First-principles data

Q: What does r2SCAN give for Al7Ni3(110) (space group Im-3m, cubic) (top layer Ni, then Al)?
A: The work function φ is 4.4 eV.